{"compound": "triclinic Ag4Hg3Sn2Se9", "space_group": "P1", "method": "G0W0@r2SCAN (with r2SCAN's spin-orbit coupling added)", "calculated G0W0+SOC direct band gap [eV]": 0.99, "calculated difference between the direct and fundamental band gaps (G0W0+SOC) [eV]": 0.00}
{"compound": "orthorhombic Ba3SiS5", "space_group": "Pnma", "method": "G0W0@r2SCAN (with r2SCAN's spin-orbit coupling added)", "calculated G0W0+SOC direct band gap [eV]": 4.45, "calculated difference between the direct and fundamental band gaps (G0W0+SOC) [eV]": 0.00}
{"compound": "Al2TeSe2", "space_group": "Cc", "method": "G0W0@r2SCAN (with r2SCAN's spin-orbit coupling added)", "calculated G0W0+SOC direct band gap [eV]": 2.45, "calculated difference between the direct and fundamental band gaps (G0W0+SOC) [eV]": 0.05}
{"compound": "MgHfO3", "space_group": "R3c", "method": "G0W0@r2SCAN (with r2SCAN's spin-orbit coupling added)", "calculated G0W0+SOC direct band gap [eV]": 7.65, "calculated difference between the direct and fundamental band gaps (G0W0+SOC) [eV]": 0.00}